Simulation summary

Task: estimate the r²SCAN+rVV10 with HSE06 band edges result for N replacing S in GeS₂ in P4₂/nmc.
Answer: no. of unpaired e⁻ (charge +1) 0.00, no. of unpaired e⁻ (charge 0) 1 and no. of unpaired e⁻ (charge -1) 0.00